DFT results

formula	space group	theory	calculated E$_{gap}$ [eV]
InGaAl2N4	Pm	HSE06@PBE	2.86